We ran DFT-r2SCAN on LaAuSi (space group P63/mmc) and found that its N(E_F) is 0.36 per eV per atom.

When Rb2CuBr3 (space group Pnma) is calculated with r2SCAN+rVV10 shifted to the HSE06 gap, the direct absorption onset at α = 1 μm⁻¹ is 3.74 eV, the calculated absorption onset relative to the band gap is 0.08 eV, the direct absorption onset at α = 10 μm⁻¹ is 4.62 eV, the direct-transition absorption coefficient α(589 nm) is 0.00 per μm and the ideal solar cell efficiency for a 0.5 μm thick absorber with direct absorption only is 0.4 %.

We ran DFT-r2SCAN on Sc2ZrTiN4 (space group P2/m) and found that its N(E_F) is 0.28 per eV per atom.

When Na4IrO4 (space group I4/m) is calculated with DFT-r2SCAN, the elastic constant C16 is -8.1 GPa.